Calculated properties

| Formula | Symmetry | Method | Result |
|---|---|---|---|
| CoMnO4 | C2/c, monoclinic | r2SCAN+U | largest spin magnetic moment in an atom-centered sphere 2.64 Bohr magnetons; energy difference E_non-AM − EAM between the most stable non-altermagnetic and altermagnetic orders -4.4 meV per magnetic atom |
| V7Sb3O24 | P1, triclinic | r2SCAN+U | magnetic polarization J 0.044 T |
| AlHf3N2 | P6_3/mmc, hexagonal | r²SCAN | reflectance (λ = 450 nm) 54 %; reflectance (λ = 550 nm) 64 %; reflectance (λ = 633 nm) 63 %; reflectance (λ = 650 nm) 61 % |
| Ni2W(CN)8 | I4/mcm, tetragonal | r²SCAN | energy separation ΔE to the next valence band 0.19 eV |